We ran optB88-vdW on tetragonal MoTa (P4/nmm) and found that its D(E) averaged from about 0.2 eV below to about 0.2 eV above EF is 0.595 states/eV per atom and its average vF is 7.227 10⁵ m/s.